Task: estimate the CCSD(T)//ωB97X-D3(BJ) result for the gas-phase dissociation TiCp → Ti + Cp (remark: not checked against measurements; a ground state's spin is unsure).
Answer: bond dissociation energy at 0 K 3.60 eV

Q: What does r2SCAN+rVV10 give for B1-phase AlN with Zn occupying 4.17% and Hf occupying 4.17% of cation sites (stress-free, one quasi-random Al44Zn2Hf2N48 cell) (remark: not checked against measurements)?
A: The lattice constant a is 4.079 Å.